Task: estimate the r2SCAN meta-GGA result for the Sc2AsSe(10-11) surface in R-3m (terminated by a half layer of Se over Sc).
Answer: outward displacement of the outermost Se atoms relative to the slab centre 0.01 Å

Task: estimate the r2SCAN+rVV10 result for a (001)-oriented surface of barium vanadium sulfide Ba2VS4 in P2_1/m (terminated by Ba over S).
Answer: outward displacement of the outermost Ba atoms relative to the slab centre -0.35 Å

Q: What does r2SCAN meta-GGA give for a (20-1)-oriented surface of copper magnesium oxide CuMg2O3 in C2/m (terminated by O over Mg)?
A: The outward displacement of the outermost O atoms relative to the slab centre is -0.09 Å.

Q: What does r2SCAN meta-GGA give for the intermetallic LaRhSn2(001) surface in Cmcm (terminated by LaRhSn2 over LaRhSn2)?
A: The outward displacement of the outermost La atoms relative to the slab centre is -0.29 Å, the outward displacement of the outermost Rh atoms relative to the slab centre is -0.18 Å and the outward displacement of the outermost Sn atoms relative to the slab centre is 0.15 Å.

Q: What does r2SCAN meta-GGA give for the (210) surface of FeB-type TiSi in Pnma (ending in Si over Ti)?
A: The outward displacement of the outermost Si atoms relative to the slab centre is 0.11 Å.

Task: estimate the r2SCAN+U result for the (110) surface of Mn5O8 in C2/m (ending in O over O and Mn).
Answer: outward displacement of the outermost O atoms relative to the slab centre -0.12 Å

Q: What does r2SCAN+rVV10 give for the KC6O3NH2Cl2(010) surface in P-1 (terminated by O over H)?
A: The outward displacement of the outermost O atoms relative to the slab centre is -0.05 Å.

Task: estimate the r2SCAN meta-GGA result for a (110)-oriented surface of copper nickel chromium selenide CuNiCr4Se8 in F-43m (terminated by a half layer of Cr2Se4 over CuNiCr2Se4).
Answer: outward displacement of the outermost Cr atoms relative to the slab centre -0.26 Å

Q: What does r2SCAN+rVV10 give for a (010)-oriented surface of bismuth indium tin selenide Bi3InSn2Se8 in C2/m (terminated by Bi3InSn2Se8 over Bi3InSn2Se8)?
A: The outward displacement of the outermost In atoms relative to the slab centre is -0.51 Å and the outward displacement of the outermost Sn atoms relative to the slab centre is -0.23 Å.

Task: estimate the r2SCAN+U result for the ilmenite-type MnSnO3(01-12) surface (terminated by O over O and Mn).
Answer: outward displacement of the outermost O atoms relative to the slab centre -0.05 Å

Q: What does r2SCAN meta-GGA give for the γ-Ca3(PO4)2(0001) surface (terminated by Ca over 3 O)?
A: The outward displacement of the outermost Ca atoms relative to the slab centre is -0.18 Å.

Task: estimate the r2SCAN+rVV10 result for the (100) surface of La5Si2Bi2 in Cmce (ending in Bi over 2 La).
Answer: outward displacement of the outermost Bi atoms relative to the slab centre -0.05 Å

Task: estimate the r2SCAN meta-GGA result for a (021)-oriented surface of titanium boride Ti5B6 in Cmmm (terminated by a half layer of Ti over Ti, Ti and B).
Answer: outward displacement of the outermost Ti atoms relative to the slab centre -0.18 Å

Q: What does r2SCAN+rVV10 give for the La6Ir2Te3Se(20-1) surface in C2/m (terminated by a half layer of Te over Te and 3 La)?
A: The outward displacement of the outermost Te atoms relative to the slab centre is -0.03 Å.

Task: estimate the r2SCAN meta-GGA result for the (101) surface of V7Sn in I4/mmm (ending in half a plane of Sn over V).
Answer: outward displacement of the outermost Sn atoms relative to the slab centre -0.04 Å

Task: estimate the r2SCAN meta-GGA result for a (100)-oriented surface of barium magnesium germanide BaMgGe in P4/nmm (terminated by a half layer of BaMgGe over BaMgGe).
Answer: outward displacement of the outermost Mg atoms relative to the slab centre -0.21 Å, outward displacement of the outermost Ba atoms relative to the slab centre -0.04 Å and outward displacement of the outermost Ge atoms relative to the slab centre -0.27 Å

Task: estimate the r2SCAN meta-GGA result for the (211) surface of DyMoB4 in Pbam (ending in DyMoB4 over DyMoB4).
Answer: outward displacement of the outermost Dy atoms relative to the slab centre 0.00 Å

Q: What does r2SCAN+rVV10 give for the LaSbS(001) surface in P4/nmm (terminated by S over La)?
A: The outward displacement of the outermost S atoms relative to the slab centre is 0.04 Å.

Task: estimate the r2SCAN meta-GGA result for a (0001)-oriented surface of scandium indium sulfide ScInS2 in P6_3/mmc (terminated by a half layer of In over S).
Answer: outward displacement of the outermost In atoms relative to the slab centre -0.42 Å

Task: estimate the r2SCAN meta-GGA result for a (001)-oriented surface of barium hafnium oxide BaHf2O5 in C2/m (terminated by a half layer of Ba over O).
Answer: outward displacement of the outermost Ba atoms relative to the slab centre -0.27 Å

Q: What does r2SCAN meta-GGA give for the intermetallic Pd3Be(021) surface in Cmcm (terminated by Pd over Pd and Be)?
A: The outward displacement of the outermost Pd atoms relative to the slab centre is -0.04 Å.

Q: What does r2SCAN+rVV10 give for the (10-10) surface of NiAs-type ScTe in P63/mmc (ending in Te over 2 Sc)?
A: The outward displacement of the outermost Te atoms relative to the slab centre is 0.08 Å.

Q: What does r2SCAN meta-GGA give for the C54-TiSi2(111) surface (terminated by Si over Si and Ti)?
A: The outward displacement of the outermost Si atoms relative to the slab centre is -0.31 Å.

Task: estimate the r2SCAN meta-GGA result for the (201) surface of Pd5In3 in Pbam (ending in Pd2In over PdIn).
Answer: outward displacement of the outermost Pd atoms relative to the slab centre -0.15 Å and outward displacement of the outermost In atoms relative to the slab centre 0.06 Å

Q: What does r2SCAN meta-GGA give for the MnP-type PdSi(001) surface (terminated by Si over Pd)?
A: The outward displacement of the outermost Si atoms relative to the slab centre is -0.13 Å.

Q: What does r2SCAN meta-GGA give for the Sc3As2Te(0001) surface in P6_3/mmc (terminated by a half layer of Te over Sc)?
A: The outward displacement of the outermost Te atoms relative to the slab centre is -0.02 Å.

Task: estimate the r2SCAN meta-GGA result for the (001) surface of BaIn4 in I4/mmm (ending in half a plane of Ba over In).
Answer: outward displacement of the outermost Ba atoms relative to the slab centre -0.48 Å

Task: estimate the r2SCAN meta-GGA result for the KCu2(SO4)2(OH)2(20-1) surface in C2/m (terminated by O over SO and H).
Answer: outward displacement of the outermost O atoms relative to the slab centre -0.29 Å

Q: What does r2SCAN meta-GGA give for the intermetallic Mg8IrAu2(20-1) surface in C2/m (terminated by Mg over Au)?
A: The outward displacement of the outermost Mg atoms relative to the slab centre is -0.03 Å.

Q: What does r2SCAN meta-GGA give for the (100) surface of BaDy2PdO5 in P4/mbm (ending in Dy over 2 O)?
A: The outward displacement of the outermost Dy atoms relative to the slab centre is -0.28 Å.

Q: What does r2SCAN meta-GGA give for the intermetallic Sc2CuAu(110) surface in Fm-3m (terminated by Sc2CuAu over Sc2CuAu)?
A: The outward displacement of the outermost Sc atoms relative to the slab centre is 0.07 Å, the outward displacement of the outermost Cu atoms relative to the slab centre is -0.25 Å and the outward displacement of the outermost Au atoms relative to the slab centre is -0.22 Å.

Q: What does r2SCAN meta-GGA give for a (121)-oriented surface of lutetium aluminum oxide LuAlO3 in Imma (terminated by 2 O over O)?
A: The outward displacement of the outermost O atoms relative to the slab centre is -0.11 Å.